First-principles data

Formula, Symmetry, Case, Theory, Remark, Result
AlGa2InP4, "Pmm2, no. 25", "neutral phosphorus-on-indium antisite, 32-atom cell", PBEsol, -, "avg. 1NN radial relaxation around the defect (+ outward, − inward) -0.107 Å; displacement d_max of the most displaced host atom 0.149 Å"
ScYO3, "R-3, no. 148", "neutral scandium vacancy defect, 40-atom cell", r²SCAN, -, "avg. 1NN radial relaxation around the defect (+ outward, − inward) 0.288 Å; displacement d_max of the most displaced host atom 0.410 Å"
AgPd3Ti2, "P4/mmm, no. 123", "neutral palladium vacancy defect (next to 4 Ag, 4 Pd and 4 Ti), 24-atom cell", PBEsol, -, "avg. 1NN radial relaxation around the defect (+ outward, − inward) -0.019 Å; displacement d_max of the most displaced host atom 0.089 Å"
SrAg6Zn6, C2/m, "neutral Ag vacancy (site 1 of 3), 26-atom cell", r²SCAN, -, "avg. 1NN radial relaxation around the defect (+ outward, − inward) -0.025 Å; displacement d_max of the most displaced host atom 0.219 Å"
HgCdMg2Te4, "I-4, no. 82", "neutral magnesium vacancy defect (site 2 of 2), 32-atom cell", r²SCAN, -, "avg. 1NN radial relaxation around the defect (+ outward, − inward) -0.179 Å; displacement d_max of the most displaced host atom 0.183 Å"
Zn4Mg8Sr, "C2/m, no. 12", "neutral zinc-on-magnesium antisite (12-fold site), 26-atom cell", r²SCAN, -, "avg. 1NN radial relaxation around the defect (+ outward, − inward) -0.056 Å; displacement d_max of the most displaced host atom 0.099 Å"
InCuBa3, "C2/m, no. 12", "neutral copper vacancy defect, 30-atom cell", r²SCAN, -, "avg. 1NN radial relaxation around the defect (+ outward, − inward) 0.112 Å; displacement d_max of the most displaced host atom 0.639 Å"
AlGa7P6As2, "Cmm2, no. 35", "neutral gallium vacancy defect (site 5 of 5), 32-atom cell", r²SCAN, -, "avg. 1NN radial relaxation around the defect (+ outward, − inward) 0.029 Å; displacement d_max of the most displaced host atom 0.116 Å"
MnBaCO3F2, "P63/m, no. 176", "neutral manganese vacancy defect, 48-atom cell", r²SCAN, -, "avg. 1NN radial relaxation around the defect (+ outward, − inward) 0.147 Å; displacement d_max of the most displaced host atom 0.273 Å"
Li4Mg2SiGe, Cmm2, "neutral Mg vacancy (site 3 of 3), 32-atom cell", r²SCAN, doubtful: the result may have an error that comes from the set-up or the analysis, "avg. 1NN radial relaxation around the defect (+ outward, − inward) -0.251 Å"
HfZr2Pt4Sb4, I-42m, "neutral Zr vacancy, 33-atom cell", r²SCAN, -, "avg. 1NN radial relaxation around the defect (+ outward, − inward) 0.073 Å; displacement d_max of the most displaced host atom 0.111 Å"
AlMg6O8, "Fm-3m, no. 225", "neutral oxygen vacancy defect (6-fold site), 60-atom cell", r²SCAN, -, "avg. 1NN radial relaxation around the defect (+ outward, − inward) 0.151 Å; displacement d_max of the most displaced host atom 0.151 Å"
Sn3Zr5Si, "P63/mcm, no. 193", "neutral silicon-on-tin antisite, 36-atom cell", r²SCAN, -, "avg. 1NN radial relaxation around the defect (+ outward, − inward) -0.060 Å; displacement d_max of the most displaced host atom 0.129 Å"
Mo4NiCuAl10, Pmmm, "neutral Al vacancy (next to 8 Al and 4 Mo), 32-atom cell", r²SCAN, -, "avg. 1NN radial relaxation around the defect (+ outward, − inward) -0.034 Å; displacement d_max of the most displaced host atom 0.118 Å"
Y2Pd3Ga4Al, P-4m2, "neutral Al-on-Ga antisite (site 1 of 3), 30-atom cell", r²SCAN, -, "avg. 1NN radial relaxation around the defect (+ outward, − inward) -0.011 Å; displacement d_max of the most displaced host atom 0.017 Å"
NiCeAs, "P-6m2, no. 187", "neutral cerium vacancy defect, 24-atom cell", PBEsol, -, "avg. 1NN radial relaxation around the defect (+ outward, − inward) -0.003 Å; displacement d_max of the most displaced host atom 0.053 Å"
Lu4Zr3O12, P-1, "neutral Zr-on-Lu antisite (site 1 of 2), 38-atom cell", HSE06, -, "avg. 1NN radial relaxation around the defect (+ outward, − inward) -0.047 Å; displacement d_max of the most displaced host atom 0.147 Å"
Co2CrW, "P4/mmm, no. 123", "neutral chromium vacancy defect, 32-atom cell", r²SCAN, -, "avg. 1NN radial relaxation around the defect (+ outward, − inward) -0.016 Å; displacement d_max of the most displaced host atom 0.073 Å"
V3Al, Fm-3m, "neutral Al vacancy, 32-atom cell", r²SCAN, -, "avg. 1NN radial relaxation around the defect (+ outward, − inward) -0.253 Å; displacement d_max of the most displaced host atom 0.253 Å"
Pt7Rh2, "P-31m, no. 162", "neutral rhodium vacancy defect, 27-atom cell", r²SCAN, -, "avg. 1NN radial relaxation around the defect (+ outward, − inward) -0.056 Å; displacement d_max of the most displaced host atom 0.070 Å"
Ge3Si, P21/m, "neutral Ge vacancy (site 3 of 3), 32-atom cell", r²SCAN, -, "avg. 1NN radial relaxation around the defect (+ outward, − inward) -0.320 Å; displacement d_max of the most displaced host atom 0.329 Å"
GaInAg2Te4, "I-42m, no. 121", "neutral tellurium vacancy defect, 32-atom cell", r²SCAN, -, "avg. 1NN radial relaxation around the defect (+ outward, − inward) -0.442 Å; displacement d_max of the most displaced host atom 0.928 Å"
Ru2MnAs, "P4/mmm, no. 123", "neutral manganese vacancy defect, 32-atom cell", r²SCAN, -, "avg. 1NN radial relaxation around the defect (+ outward, − inward) 0.011 Å; displacement d_max of the most displaced host atom 0.079 Å"
CuGaSi2O6, R3, "neutral Cu-on-Si antisite (site 1 of 2), 40-atom cell", r²SCAN, -, "avg. 1NN radial relaxation around the defect (+ outward, − inward) 0.218 Å; displacement d_max of the most displaced host atom 0.385 Å"